compound & symmetry & case & theory & density of states within about 0.2 eV of the Fermi level [states/eV per atom] & mean in-plane stress, positive in tension [GPa] \\
\hline
Ag8Al & I4/mmm & -3% biaxial strain in the (110) plane & HISS & 0.229 & -3.102 \\